DFT results

With DFT-LDA, we obtain for ordered Hf0.5Ti0.5O2 (I-4m2) (+2.4% equibiaxial strain in (001)) a hole eff. mass (directional harmonic avg.) of 2.134 m_e.
Calculations on a sheet of YCI (+3% uniaxial strain in its plane, at right angles to a shortest lattice vector) with DFT-LDA yield a WF of 4.74 eV.
Calculations on Zr2Hf5C7 (C2/m) (-2% equibiaxial strain in (100)) with PET-OMAD-S (machine-learned potential) yield an E(ε) − E(0) of 14.30 meV/atom and an average in-plane stress (σxx + σyy)/2 (tensile > 0) of -9.718 GPa.
Calculations on NaLaI4 (Pmc21) with PET-MAD-S 1.6 (machine-learned potential) yield a V/N of 40.2 Å3/atom.